DFT results

| Formula | System | Theory | Remark | Result |
|---|---|---|---|---|
| amorphous SiO2 with 4.1 OH nm⁻² after the reaction O-H* + MoOF4 → O-MoOF3* + HF | reaction MoOF3* + H2 → MoHF3(OH)*, cell footprint 1.45 nm² | HSE06-D3(BJ)//r²SCAN+rVV10 | not checked against measurements; one patch of a glass that a learned potential made; the slab has a lower form | activation energy from the adsorbed state 2.45 eV; energy of the transition state with respect to the separated reactants 2.33 eV; adsorbed-product state energy with respect to the isolated reactants 1.21 eV |
| silicon (100)-(2×1) with a single chlorine on each dimer atom | etch step (*Ge)(*Si)(*SiCl)SiCl + HCl(g) → (*Ge)(*Si)SiCl2 + *SiHCl (HCl breaking the Si-Si dimer bond; Ge in place of one of the site's Si neighbours), simulation cell with a 1.18 nm² cross-section parallel to the surface | RPBE//r²SCAN+rVV10 | r2SCAN+rVV10 missed its lab check on barriers; a lower path may exist | activation barrier relative to the adsorbed state 2.28 eV; E_TS − E_separated reactants 2.33 eV; barrier height for the reverse reaction 1.51 eV; overall activation barrier (maximum energy increase from any state to a subsequent one) 2.33 eV |